Computed values

Calculations on a shorted capacitor of wurtzite Al0.67Sc0.33N (0001) between Pt(111) electrodes (8 cation planes thick, ordered alloy with zigzag chains of the rarer cation, fcc Pt strained to fit the film, abrupt single-domain model, polarized from bottom to top, with one N vacancy in the layer of cation plane 5 from the bottom, one per 55 Å², neutral cell, planes counted from the interface that the polarization points away from) with r2SCAN+rVV10 (remark: not checked against measurements) yield a band shift due to the defect at cation plane 1, relative to EF of -0.18 eV, a band shift due to the defect at cation plane 2, relative to EF of -0.35 eV, a band shift due to the defect at cation plane 3, relative to EF of -0.57 eV, a band shift due to the defect at cation plane 4, relative to EF of -0.79 eV, a band shift due to the defect at cation plane 5, relative to EF of -1.03 eV and a band shift due to the defect at cation plane 6, relative to EF of -0.62 eV.

With r2SCAN+rVV10, we obtain for a shorted capacitor of wurtzite AlN (0001) between RhAl(110) electrodes (8 cation planes thick, CsCl-type RhAl strained to fit the film, abrupt single-domain model, polarized from bottom to top, with one N vacancy in the outermost layer at the bottom interface, one per 83 Å², neutral cell, planes counted from the interface that the polarization points away from) (remark: not checked against measurements; the electrode is strained by up to 6.4%; an electrode reconstructed) a band shift due to the defect at cation plane 1, relative to EF of -0.15 eV, a band shift due to the defect at cation plane 2, relative to EF of -0.08 eV, a band shift due to the defect at cation plane 3, relative to EF of -0.06 eV, a band shift due to the defect at cation plane 4, relative to EF of -0.05 eV, a band shift due to the defect at cation plane 5, relative to EF of -0.03 eV and a band shift due to the defect at cation plane 6, relative to EF of -0.02 eV.